DFT results

compound	symmetry	functional	k²_max (thickness-shear mode) [%]	maximum effective transverse piezoelectric coefficient e_31,f [C/m2]	largest piezoelectric energy harvesting (PEH) figure of merit [GPa]
tetragonal Sn2NiFeNb2	No. 122	r²SCAN	10.5	2.26	13.9
cubic In7GeIrO8	No. 216	r²SCAN	3.8	0.71	3.4
La3AgSiS7	P63	r²SCAN	1.9	0.52	1.9
rhombohedral Sn3Sr14As12	No. 146	r2SCAN+rVV10 and r2SCAN	1.5	0.23	0.28
tolovkite (IrSbS)	P213	r²SCAN	0.0	0.05	0
3R-molybdenum diselenide	No. 160	r2SCAN+rVV10 and r2SCAN	2.8	0.66	3.0
monoclinic ZnCu2GeTeS3	No. 8	r²SCAN	0.1	0.07	0.1
TlV5S8	Cm	r2SCAN and PBEsol+U	0.5	0.29	0.31
tetragonal Mg5Te4S	No. 119	r2SCAN+rVV10 and r2SCAN	3.0	0.22	0.7
tetragonal Mg2B24C	No. 118	r²SCAN	2.2	0.64	4.6
BiGeF7	P21	r²SCAN	2.1	0.16	0.28
orthorhombic Y4O4S3	No. 38	r²SCAN	2.0	0.43	1.1